Simulation summary

hybrid DFT (HSE06) gives the (010) surface of MgHg2Te3 in Cc (ending in MgHgTe2 over MgHgTe2, from the bulk band edges) an electron affinity χ of 4.59 eV.

DFT (r2SCAN) predicts that the (010) surface of LiBa3Ru2O9 in Cmcm (ending in Ba over half a plane of Li2O2 and 4 O, from the bulk band edges) has an electron affinity χ of 3.71 eV.

hybrid DFT (HSE06) gives a (111) slab of MoO<sub>6</sub>PTl in Fddd (O termination above O and TlO, from the bulk band edges) an electron affinity χ of 4.52 eV.

hybrid DFT (HSE06) predicts that a (100) slab of GePtSe in Pca2<sub>1</sub> (GeSe termination above Pt, from the bulk band edges) has an electron affinity χ of 4.84 eV.

hybrid DFT (HSE06) predicts that a (01-12) slab of F<sub>6</sub>MnW in R-3 (F termination above 2 F, from the bulk band edges) has an electron affinity χ of 4.65 eV.

r2SCAN+rVV10 gives a (10-2) slab of KHC<sub>2</sub>O<sub>4</sub> in P2<sub>1</sub>/c (K termination above HCO<sub>3</sub>, from the bulk band edges) an electron affinity χ of 2.86 eV.

r2SCAN+rVV10 gives a (001) slab of AgInSe<sub>4</sub>Si in I-4 (half a plane of In termination above 2 Se, from the bulk band edges) an electron affinity χ of 4.61 eV.

hybrid DFT (HSE06) predicts that the (110) surface of TaNbO4 in C2/m (ending in O over O and Ta, from the bulk band edges) has an electron affinity χ of 3.08 eV.